Q: What does ωB97M-V/C-PCM//B3LYP-D4 give for the Ti(OH)₃(OTi(OH)₃) → Ti(OH)₃(OS(O)₂(OH)) step in water (H₂SO₄ consumed, Ti(OH)₄ produced) (undissociated species, c = 1 mol/L, pure H2O as implicit solvent only) (remark: checked against only a few measurements)?
A: The reaction free energy at 25 °C is -4.3 kJ/mol.

Task: estimate the ωB97X-D3(BJ) result for gaseous SiMe(OMe)⁺ (doublet, cation of: methoxo(methyl)silicon).
Answer: center–ligand internuclear distance R(Si–C) 1.858 Å, Si–O distance 1.564 Å and θ(C–Si–O) 115 degrees

Task: estimate the r2SCAN ΔSCF on r2SCAN+rVV10 geometries result for a Si atom (in C3H9OSi; bonded to O and 3 C) of reacted SiMe3(OMe) (split into C3H9OSi (on Si) and CH3 (on Si)) on bare Si(100), with buckled dimers (p(2×2)) (coverage 0.85 per nm²) (remark: its lab check passed, but had no case like this; other products may be lower).
Answer: BE(Si 2p3/2) relative to E_vac of the surface prior to adsorption (single-line experimental calibration) 105.97 eV, binding energy offset of the silicon 2p3/2 photoemission peak from the substrate's own peak 1.72 eV, ΔBE_initial(Si 2p3/2) vs. substrate peak -0.07 eV and final-state (screening) contribution to the Si 2p3/2 binding energy shift from the substrate line 1.79 eV

Task: estimate the r2SCAN-D4/SMD//B3LYP-D4 with no outer waters result for the solution-phase equilibrium C₂H₄NO₂⁻ + [Zn(H₂O)₆]²⁺ ⇌ [Zn(C₂H₄NO₂)(H₂O)₄]⁺ + 2 H₂O (solvent: water) (ligand, in any protonation state: glycinate) (remark: the same calculation in ωB97M-V/SMD missed its lab check; the method's mean absolute error on like measurements is 8.8 log units).
Answer: base-10 logarithm of the binding constant K at 25 °C 12.6

Task: estimate the ωB97M-V//ωB97X-D3(BJ) result for the gas-phase ion-pair formation e⁻ + RuHF → RuH⁺ + F⁻ + e⁻ (remark: not checked against measurements; a ground state's spin is unsure).
Answer: thermochemical threshold E_th(0 K) 9.26 eV

Task: estimate the a collision-limit estimate on CCSD(T)//PBE0-D3(BJ) result for the gas-phase reaction SnCl3(NSi2H6) → SnCl3 + NSi2H6 (NSi2H6: disilylamido) (remark: not checked against measurements).
Answer: log10 of an upper bound on the high-pressure rate constant in s⁻¹ at 200 °C -17.5, log10 of an upper bound on the high-pressure rate constant in s⁻¹ at 300 °C -11.0 and log10 of an upper bound on the high-pressure rate constant in s⁻¹ at 400 °C -6.4

Q: What does optB88-vdW//rev-vdW-DF2 give for the reaction Ti(C6H6)2(g) + 6 AlH(CH3)2(g) → TiAl(s) + 5 Al(CH3)3(g) + 3/2 C6H6(g) (remark: this method missed its lab check, putting depositions too far uphill)?
A: The ΔE_elec of reaction is -4.49 eV, the free energy change of the reaction at 200 °C, 1 bar of each gas is -3.53 eV, the free energy change of the reaction at 300 °C, 1 bar of each gas is -3.46 eV and the free energy change of the reaction at 400 °C, 1 bar of each gas is -3.37 eV.

Q: What does transition-state theory on rev-vdW-DF2//r2SCAN+rVV10 give for hexanethiol adsorbed on bare Cu(111) (0.88 nm² cell, gas at 10 Pa) (remark: this method missed its lab check on desorption; crowded by its periodic images)?
A: The common logarithm of the fraction of sites occupied by the intact molecule at equilibrium at 250 °C, disregarding reactions is -3.9.

Task: estimate the r2SCAN-D4/SMD//B3LYP-D4 with no outer waters result for the aqueous conversion of [TaF(OH)5]⁻ (octahedral, singlet) to [TaOF(OH)3(H2O)]⁻ (octahedral, singlet) (balanced with H2O(l)) (remark: not checked against measurements).
Answer: standard Gibbs energy difference (products − reactants) at 25 °C 3.2 kJ/mol

Q: What does r2SCAN+rVV10 give for an unsupported ultrathin film of alpha-phase Al₂O₃ (corundum, R3̄c) consisting of 8 cation layers parallel to (0001) (orientation given for a 4.8 × 4.8 × 13.0 Å bulk cell, excess oxygen bound as peroxide, 1 O per 20 Å² cell on each surface) (remark: not checked against measurements)?
A: The cation interlayer relaxation Δd_1,2 vs. bulk (counted from the surface inward, top and bottom averaged) is -11.7 %, the cation interlayer relaxation Δd_2,3 vs. bulk (counted from the surface inward, top and bottom averaged) is 3.3 %, the cation interlayer relaxation Δd_3,4 vs. bulk (counted from the surface inward, top and bottom averaged) is 0.0 % and the cation interlayer relaxation Δd_4,5 vs. bulk (counted from the surface inward, top and bottom averaged) is -0.1 %.

Q: What does detailed balance with unit sticking on rev-vdW-DF2 give for AlHI₂ on the Al/Co-terminated (110) surface of CoAl (remark: this method missed its lab check on binding energies; an adsorbate has partly split; some starts fell apart, so it may be short-lived)?
A: The desorption rate constant at 200 °C, log10(k/s⁻¹) is -18.8, the desorption rate constant at 300 °C, log10(k/s⁻¹) is -12.5 and the desorption rate constant at 400 °C, log10(k/s⁻¹) is -8.2.

Q: What does rev-vdW-DF2 give for the elementary step CH₂C(O)CHC(CH₂)O* → CH₂C(O)CHC(CH)O* + H* on CO-covered Rh(111) with 6.0 preadsorbed CO per nm² (simulation cell of 1.01 nm² in the surface plane) (remark: this method missed its lab check on clean surfaces' barriers)?
A: The E_TS − E_IS, with the adsorbed reactant as initial state is 1.18 eV, the transition-state energy relative to the separately adsorbed products is 0.57 eV and the difference in gas-referenced transition-state energy between the covered and clean surfaces (covered − clean) is 0.39 eV.

Q: What does r2SCAN-D4//ωB97X-D3(BJ) give for the gas-phase dissociation MgCl(OMe) → Mg(OMe) + Cl (remark: not checked against measurements)?
A: The BDE at 0 K is 4.72 eV.

Q: What does HSE06 hybrid DFT give for an O vacancy near the interface of amorphous Al₂O₃ on cubic bixbyite In₂O₃(001) (0.1 Å into the bixbyite In2O3 from interface 2, total charge 0, reaction: the O vacancy + H2 → 2 H on its cations) (remark: one path at one site in one model; may include a change elsewhere in the stack; not checked against measurements)?
A: The reaction energy is -0.55 eV.

Q: What does r2SCAN + SOC give for orthorhombic WTe₂ (r2SCAN-relaxed structure, a < b < c) (remark: without dispersion, so weakly bound layers or chains may lie too far apart; its Fermi surface is small, so slight doping could change this greatly)?
A: The areal ballistic conductance for transport normal to the (111) plane is 0.0278 ×10¹⁵ S/m².

Q: What does HSEsol give for interstitial Fe in wurtzite GaN (P63mc) (in its lowest form at each charge) (remark: not checked against measurements)?
A: The (2+/1+) CTL above the VBM is 1.77 eV, the linear pressure coefficient of ε(+2/+1) − E_VBM is -7 meV/GPa and the pressure coefficient of the (+2/+1) transition level relative to the conduction band, as depth below the CBM is 44 meV/GPa.

Task: estimate the GGA-PBEsol result for polar orthorhombic (Pca21) Hf0.5Zr0.5O2 with Al on 6.25% of the cation sites and compensating vacancies on 1.56% of the O sites ((001) film at 0% biaxial strain, one quasi-random Hf15Zr15Al2O63 cell, uniform polarization reversal with oxygen crossing the cation planes, through Pbcm) (remark: not checked against measurements).
Answer: ferroelectric switching energy barrier 144.9 meV per formula unit, energy of the switched state referenced to the as-built state, dopants staying on the same sites 10.8 meV per formula unit and switched charge density along c divided by two (P_s) 71.4 μC cm⁻²

Task: estimate the ωB97M(2) with measured sublimation enthalpies result for the reaction MoBr4(g) + 2 H2O(g) → Mo(s) + O2(g) + 4 HBr(g) (remark: the same calculation in ωB97M-V missed its lab check).
Answer: ΔH_r at 298 K 5.07 eV

Q: What does HSE06 ΔSCF on r2SCAN geometries give for the Ga(Si)–Hᵢ center in low quartz (SiO₂) (charge 0, atom: Ga with 4 O at 1.77 to 1.99 Å, part of the defect) (remark: such values missed their lab check, which had only other elements)?
A: The ΔE_B(Ga 2p) relative to Ga_Si (q = -1) is 1.77 eV.

Q: What does r2SCAN+rVV10 give for a C(S) center in 2H-MoS₂ (#194)?
A: The N_unpaired (q = 0) is 0.0, the N_unpaired (q = -1) is 1 and the C local moment for q = -1 (PAW sphere) is 0.28 Bohr magnetons.

Task: estimate the LAK on r2SCAN geometries result for an O atom (bonded to 1 In and 3 Zn; 3.16 Å from the defect) at an O vacancy (charge 0; the missing O was bonded to 1 In and 2 Zn; nearest metals Zn at 1.6 Å, Zn at 1.7 Å, In at 1.9 Å, Zn at 3.0 Å and Zn at 3.0 Å) in a-InGaZnO (In:Ga:Zn = 1:3:6) (remark: such values missed their lab check; a learned potential made the glass).
Answer: ¹⁷O quadrupolar coupling constant C_Q 1.31 MHz

Q: What does ωB97X-D3(BJ) give for the association complex formed by MoBr₄ and Si₂H₆ in the gas phase before they exchange ligands to yield MoHBr₃ and SiH₃SiH₂Br (S = 1)?
A: The Si-Br internuclear distance for the bond formed in going from reactants to products is 3.37 Å and the bond order (Mayer) of the Si–Br bond formed on going from reactants to products is 0.03.

Task: estimate the DFT-LDA result for the P21/c monoclinic phase of ZrO₂ with Sc dopants on 3.12% of cation sites and Ta co-dopants on 3.12% (relaxed lattice parameters and positions (zero stress), one Zr₃₀ScTaO₆₄ SQS, no configurational averaging).
Answer: mean static k value at fixed strain 19.6, smallest eigenvalue of the static ε_r tensor at zero strain change 16.0, intermediate principal static dielectric constant at constant strain 20.5 and highest principal static k value at fixed strain 22.5

Q: What does rev-vdW-DF2 give for Cu in place of one Si atom in the top plane of the Si-terminated hexagonal MoSi2(10-11) surface?
A: The height of the copper atom over the uppermost atoms of the pristine surface is 0.12 Å, the Cu displacement from the ideal lattice site is 0.39 Å, the Cu–Si NN distance is 2.36 Å, the Cu–Mo NN distance is 2.62 Å, the Bader effective charge of Cu is -0.06 e and the max. host atom displacement is 0.22 Å.

Task: estimate the scalar-relativistic PBE0 result for a free pair of neutral manganese and iridium atoms (lowest state found, impact parameter b = 0, vs. E_cm) (remark: not checked against measurements; lacks spin-orbit coupling, which matters here).
Answer: r_min(E = 1 eV) 1.740 Å, r_min(E = 3 eV) 1.652 Å, r_min(E = 10 eV) 1.479 Å, r_min(E = 30 eV) 1.286 Å and r_min(E = 100 eV) 1.061 Å

Task: estimate the r2SCAN+rVV10 result for one CH4 molecule in organosilicate glass (SiCOH) with CH3/Si = 1 (Si₂₂C₂₂O₃₃H₆₆ model) (solute at rest in its lowest-energy site in one amorphous cell, centred 2.1 Å from the nearest atom of the solute-free host, minimum solute–host separation r(H–H) = 2.43 Å) (remark: the glass is a bond-switching model).
Answer: guest harm. vib. freq. (13th highest, glass fixed) 140 cm^-1, guest harm. vib. freq. (14th highest, glass fixed) 110 cm^-1 and guest harm. vib. freq. (15th highest, glass fixed) 90 cm^-1

Q: What does HSE06 on r2SCAN geometries give for a Ga atom (bonded to 4 O; 3.46 Å from the defect) at an O vacancy (charge +2; the missing O was bonded to 1 In, 2 Ga and 1 Zn; nearest metals Ga at 1.9 Å, Ga at 2.2 Å, Zn at 2.3 Å, In at 2.7 Å and Ga at 3.0 Å) in a-InGaZnO (In:Ga:Zn = 2:3:1) (remark: such values missed their lab check; a learned potential made the glass)?
A: The C_Q (e²qQ/h) of ⁷¹Ga is -11.7 MHz.

Task: estimate the r2SCAN meta-GGA result for an In atom (neighbours O at 2.08, 2.16, 2.22, 2.24 and 2.31 Å; H at 1.96 Å; nearest metal In at 3.04 Å; 1.96 Å from the defect) at an O vacancy holding one H (charge +1; as H on metal; the missing O was bonded to 3 In and 1 Ga; nearest metals In at 2.0 Å, In at 2.2 Å, In at 2.3 Å, Ga at 2.9 Å and In at 3.7 Å) in amorphous In-Ga oxide (In:Ga = 3:1) (remark: such values missed their lab check, which had only other elements; a learned potential made the glass).
Answer: ¹¹⁵In NQCC (C_Q) -201 MHz and η_Q 0.31

Q: What does transition-state theory on optB88-vdW//r2SCAN+rVV10 give for the reaction O-H* + Hf(NMe2)4 → O-Hf(NMe2)3* + HNMe2 (Hf(NMe2)4 = tetrakis(dimethylamido)hafnium) at a full inhibitor layer of (dimethylamino)trimethylsilane (bound by SiMe3(NMe2) + H* → SiC3H9* + C2H7N; 3.0 per nm²) on hydroxylated monoclinic ZrO₂ (1̄11) surface with a bridging OH density of 4.5 nm⁻² (1.33 nm² slab cell, gas phase at 10 Pa) (remark: not checked against measurements; from a constrained structure, not a true saddle; with estimated vibrations)?
A: The E_a(from adsorbed state, 250 °C) in the Arrhenius rate law is 3.99 eV, the lg(k/s⁻¹) for the reaction starting from the adsorbed state, 250 °C is -31.4 and the log10 of the reaction probability at 250 °C is -42.8.

Q: What does r2SCAN meta-GGA give for Si solute atom at the [11̄0]-axis Σ3 symmetric tilt CSL boundary on the (111) plane of bcc W (on the W site under the strongest compression, 1 solute/0.70 nm²) (remark: this method missed its lab check)?
A: The segregation energy relative to a substitutional site in bulk W (negative = favorable segregation) is -1.36 eV.

Q: What does r2SCAN meta-GGA give for an O atom (bonded to 3 In; 2.73 Å from the defect) at interstitial H (charge -1; as H on metal; nearest metals Ga at 1.6 Å, Zn at 2.4 Å, Zn at 2.4 Å, Zn at 2.8 Å and In at 3.0 Å) in amorphous InGaZnO₄ with a low mass density of 5.24 g cm⁻³ (remark: not checked against measurements; a learned potential made the glass; usually not the lowest form at this charge; without the cell's charged background, about 0.2 eV higher per unit of positive charge; with the core hole its sign may differ)?
A: The initial-state ΔBE(O 1s) vs. the O mean in the defect-free film is -0.75 eV and the initial-state O 1s core-level binding energy shift relative to the same atom in the defect-free structure is -0.07 eV.

Q: What does PBEsol ΔSCF on r2SCAN+rVV10 geometries give for an O atom (bonded to Al and 2 Ru of the surface) of reacted RuO4 (split into O2Ru (on Al and Ru) and 2 × O (on Al and Ru)) on pristine RuAl(110) (surface coverage 1.00 nm⁻²) (remark: not checked against measurements; other products may be lower)?
A: The O 1s core-level shift (CLS) from O bound to Ru in gas-phase RuO₄ after conversion to the vacuum scale by adding the adsorbate-free surface's work function is -4.51 eV.